TaVSi6C8 (space group Pm), -1.5% uniaxial strain along [100] by DFT (PBEsol) => volume per atom 10.9 A^3/atom
211 MAX phase AlCTi<sub>2</sub>, uniaxial strain ∥ [1-100]: -2% by DFT-LDA => volume per atom 13.1 A^3/atom